DFT results

wurtzite GaN (P63mc), Sc on Ga's site next to interstitial Ga / HSE06 (remark: the host may rearrange around Sc_Ga–Ga_i(-1)) / magnetic moment (q = -1): 0 μB
monoclinic hafnia, Ba-Ti pair (Ba_Hf–Ti_Hf) / PBE0 / trap level E_t − E_v (−2/−3): 4.87 eV
Si2CN4 (Aea2), Si interstitial / r2SCAN with HSE06 band edges (remark: further charges may be stable) / ZPL for capture of a valence-band hole (initial charge state -1): 3.24 eV / relaxation energy E_rel (hole capture, initial charge -1): 0.94 eV / luminescence band maximum for radiative capture of a hole by the defect with charge -1: 2.30 eV / emission bandwidth at 300 K for hole capture by a center of charge -1: 0.67 eV
Nb12O29 (C2/m), neutral Nb vacancy, Wyckoff 4i, x = 0.07, y = 0, z = 0.6, niobium-rich growth / r2SCAN / E_f (unrelaxed): 11.73 eV
Ag2Ti4O9 (C2/m), Ag vacancy, site 4i at 0.02 0 0.38 / r2SCAN with HSE06 band edges (remark: further charges may be stable) / unpaired-spin count for q = 0: 1 / unpaired-spin count for q = -1: 0.00
β-barium tetraborate, neutral O vacancy, under oxygen-rich conditions, 8d position at fractional coordinates 0.11, 0.61, 0.87 / r2SCAN / E_f (unrelaxed): 6.97 eV / change in net magnetic moment: 0.0 μB
NdTlP2S7(010) (P21/c), S-terminated, with TlS beneath, from the bulk band edges / r2SCAN+rVV10 (remark: 4f levels left out) / ionisation energy: 6.05 eV
Co5Al4Ge (P4/mmm), (101) surface, ending in CoAl over CoAl and CoGe / r2SCAN / m_loc of the uppermost Co sites: 1.46 μB